{"compound": "(110) ZnCa surface", "space_group": "Pm-3m, cubic", "system": "5.1-Å-thick slab", "method": "rev-vdW-DF2", "electron work function [eV]": 3.08}
{"compound": "titanium disulphide", "system": "Cl dopant on a S site in a sheet, 1 of 24 replaced", "method": "HSE06 hybrid DFT", "electron work function [eV]": 5.38}